Within rev-vdW-DF2, the dissociation of adsorbed H2O2 into 2 adsorbed OH on Rh(111) with 3.0 preadsorbed PF3 per nm² (surface cell area 1.01 nm²) (remark: this method missed its lab check on clean surfaces' barriers; the clean surface's value is doubtful) is found to have an energy of the transition state less that on the clean surface, both relative to the gas of 0.01 eV.
Within optB88-vdW//rev-vdW-DF2, H2O* → OH* + H* on Ru(0001) precovered with 5.9 C2H5/nm² (surface cell area 1.02 nm²) (remark: the same calculation in rev-vdW-DF2 missed its lab check on clean surfaces' barriers; it binds differently on the clean surface) is found to have an energy of the transition state less that on the clean surface, both relative to the gas of 0.23 eV.
(CH3)3CNH2* → CH3C(CH2)(CH3)NH2* + H* on Mo(110) precovered with 2.9 (CH3)3CN/nm² (surface cell area 1.75 nm²) was studied in r²SCAN+rVV10//rev-vdW-DF2 (remark: the same calculation in rev-vdW-DF2 missed its lab check on clean surfaces' barriers; the clean surface's cell may differ in width), where its energy of the transition state less that on the clean surface, both relative to the gas equals 1.06 eV.